AlN(10-10) fully covered with Al-NH2 and N-H groups (one NH2 per top Al, one H per top N), N atom (in H7N3Ta; bonded to 2 H and Ta; one of 2 alike) of the adsorbed product of the step N-H* + N-Ta(NH2)4* → (N)2Ta(NH2)3* + NH3 (earlier: TaCl5 binds at N-H and loses Cl as HCl, then NH3 replaces the grafted group's Cl with NH2, releasing HCl (four times)), adsorbed at a surface density of 1.08 × 10¹⁴ per cm² by HSE06 ΔSCF on r2SCAN+rVV10 geometries (remark: its lab check passed, but had no case like this; one NH2 had gained or lost an atom beforehand, which the equation doesn't show; the product may have lower forms) -> core-level N 1s binding energy (from the vacuum level of the adsorbate-free surface, calibrated to one measured line) 402.40 eV, core-level N 1s binding-energy shift (relative to the substrate's own line) 1.46 eV
surface-hydroxylated m-ZrO2(001) (7.5 OH_br/nm²), N atom (in C8H24N4Ta; bonded to 2 C and Ta, and to Zr of the surface; one of 2 alike) of the adsorbed product of the step O-H* + Ta(NMe2)5 → O-Ta(NMe2)4* + HNMe2, adsorbed at a surface density of 0.93 × 10¹⁴ per cm² by HSE06 ΔSCF on r2SCAN+rVV10 geometries (remark: its lab check passed, but had no case like this; the product may have lower forms) -> core-level N 1s binding energy (from the vacuum level of the adsorbate-free surface, calibrated to one measured line) 402.72 eV
O(2×2)/Ru(0001) surface with hcp-site O at 1/4 ML coverage, N atom (bonded to H, and to 3 Ru of the surface) of intact adsorbed NH, adsorbed at a surface density of 0.99 × 10¹⁴ per cm² by PBEsol ΔSCF on r2SCAN+rVV10 geometries -> core-level N 1s binding energy (from the Fermi level, calibrated to one measured line) 397.71 eV
amorphous Si3N4 with 4.3 F and 4.3 NH per nm², surface N atom (bonded to H and 3 Si; donating an H bond to O; 1.3 Å below the adsorbate-free surface's top heavy atom) beside reacted acetic acid (split into C2H3O2 (on Si) and H (on N)), coverage 0.86 per nm² by r2SCAN ΔSCF on r2SCAN+rVV10 geometries (remark: its lab check passed, but had no case like this; one small patch, and a learned potential made the glass; the surface is metastable, as it has a lower form; other products may be lower) -> core-level N 1s binding energy (from the vacuum level of the adsorbate-free surface, calibrated to one measured line) 404.42 eV, core-level N 1s binding-energy shift (relative to the substrate's own line) 1.61 eV, initial-state part of the N 1s shift (relative to the substrate's own line) 1.52 eV, final-state (screening) part of the N 1s shift (relative to the substrate's own line) 0.09 eV
hydroxylated β-Ga2O3(010) (5.8 terminal OH/nm², 5.8 bridging OH/nm²), N atom (in C4H13N2OSn; bonded to 2 C and Sn) of the adsorbed product of the step O-Sn(NMe2)3* + H2O → O-Sn(NMe2)2(OH)* + HNMe2 (earlier: Sn(NMe2)4 binds at O-H and loses NMe2 as HNMe2), adsorbed at a surface density of 0.73 × 10¹⁴ per cm² by PBEsol ΔSCF on r2SCAN+rVV10 geometries (remark: its lab check passed, but had no case like this; the product may have lower forms) -> core-level N 1s binding energy (from the vacuum level of the adsorbate-free surface, calibrated to one measured line) 403.23 eV
hydroxylated monoclinic HfO2(-111), with 2.3 terminal OH, 2.3 bridging OH and 2.3 H2O per nm², N atom (in C8H25N4Sn; bonded to 2 C and Sn; one of 2 alike) of reacted Sn(NMe2)4 (turned into C8H25N4Sn (with H from the slab, on Hf and O)), coverage 0.76 per nm² by HSE06 ΔSCF on r2SCAN+rVV10 geometries (remark: its lab check passed, but had no case like this; other products may be lower) -> core-level N 1s binding energy (from the vacuum level of the adsorbate-free surface, calibrated to one measured line) 402.56 eV
OH-terminated amorphous Al2O3 (7.2 OH nm⁻²), N atom (in C12H31MoN4; bonded to C and Mo; one of 2 alike) of reacted Mo(NtBu)2(NMe2)2 (turned into C12H31MoN4 (with H from the slab, on O)), adsorbed at a surface density of 0.45 × 10¹⁴ per cm² by r2SCAN ΔSCF on r2SCAN+rVV10 geometries (remark: its lab check passed, but had no case like this; one small patch, and a learned potential made the glass; the surface is metastable, as it has a lower form; other products may be lower) -> core-level N 1s binding energy (from the vacuum level of the adsorbate-free surface, calibrated to one measured line) 402.75 eV
uncovered, distorted (100) face of TaN in its cubic phase, surface N atom (bonded to 4 Ta, and to Si of the adsorbate; 0.2 Å above the adsorbate-free surface's top heavy atom) beside intact adsorbed SiH(NMe2)3, adsorbed at a surface density of 0.65 × 10¹⁴ per cm² by RPBE ΔSCF on r2SCAN+rVV10 geometries (remark: its lab check passed, but had no case like this; the thin slab distorts; the surface is metastable, as it has a lower form; the slab is probably too thin, so it may be 0.4 eV off) -> core-level N 1s binding energy (from the Fermi level, calibrated to one measured line) 398.10 eV, core-level N 1s binding-energy shift (relative to the substrate's own line) -0.35 eV
bare TiN(100), surface N atom (bonded to 5 Ti, and to Ga of the adsorbate; level with the adsorbate-free surface's top heavy atom) beside the adsorbed product of the step GaEt3 → GaEt2* + Et*, coverage 0.86 per nm² by RPBE ΔSCF on r2SCAN+rVV10 geometries (remark: its lab check passed, but had no case like this; the product may have lower forms) -> core-level N 1s binding energy (from the Fermi level, calibrated to one measured line) 397.01 eV, core-level N 1s binding-energy shift (relative to the substrate's own line) -0.21 eV
a-Si2N2O whose surface holds 1.7 NH2, 3.4 OH and 3.4 NH per nm², surface N atom (bonded to 2 Si, and to O of the adsorbate; 3.4 Å below the adsorbate-free surface's top heavy atom) beside reacted O2 (split into O (on N) and O (on Si)), adsorbed at a surface density of 0.85 × 10¹⁴ per cm² by r2SCAN ΔSCF on r2SCAN+rVV10 geometries (remark: its lab check passed, but had no case like this; one small patch, and a learned potential made the glass; the surface is metastable, as it has a lower form; other products may be lower; less sure, as electrons probably drifted into a level that the hole pulls down) -> core-level N 1s binding energy (from the vacuum level of the adsorbate-free surface, calibrated to one measured line) 404.26 eV, core-level N 1s binding-energy shift (relative to the substrate's own line) 2.06 eV, final-state (screening) part of the N 1s shift (relative to the substrate's own line) -0.38 eV
clean GaN(10-10) surface, N atom (in H3N2; bonded to H and N, and to Ga of the surface) of the adsorbed product of the step N2H4 → NHNH2* + H* (N2H4 dissociates at a bond to H), adsorbed at a surface density of 1.01 × 10¹⁴ per cm² by r2SCAN ΔSCF on r2SCAN+rVV10 geometries (remark: its lab check passed, but had no case like this; the product may have lower forms) -> core-level N 1s binding energy (from the vacuum level of the adsorbate-free surface, calibrated to one measured line) 403.71 eV, core-level N 1s binding-energy shift (relative to the substrate's own line) 1.92 eV, initial-state part of the N 1s shift (relative to the substrate's own line) 0.53 eV, final-state (screening) part of the N 1s shift (relative to the substrate's own line) 1.39 eV
non-crystalline Al2O3 layer over a non-crystalline InGaZnO4 underlayer, added N atom (bonded to 1 N at 1.35 Å, 1 Al at 2.01 Å, 1 Zn at 2.03 Å and 1 In at 2.18 Å; 0.1 Å into the amorphous InGaZnO4 from the interface) at an O vacancy with 2 N in place of 2 O beside it (charge +3; spin moment 1 μB; 0.5 Å into the amorphous Al2O3 from the interface) in a stack by r2SCAN ΔSCF on HSE06 geometries (remark: atoms' shifts narrowly missed their lab check; one small model of the interface; the mean of any spin-split line; includes a wider rearrangement of the stack; an unsure alignment; atoms move off their sites) -> core-level N 1s binding energy (from the valence band maximum of amorphous InGaZnO4, calibrated to one measured line) 396.97 eV